{"compound": "trigonal TiVMoN3", "space_group": "P3m1", "system": "under 6 GPa pressure", "method": "PBE", "volume strain εV [%]": -1.862}
{"compound": "hexagonal BiNbC2", "space_group": "P63mc", "system": "under 1 GPa pressure", "method": "PBE+D3(BJ)", "volume strain εV [%]": -1.867}